Computed values

Formula  Symmetry  System  Functional  Result
SnGeSe4(101) surface  #112  10.1 Å thick layer  PBEsol  ionisation energy 5.43 eV
AlHf3N  #63  -  MS-PBEl  formation energy per atom -0.93 eV/atom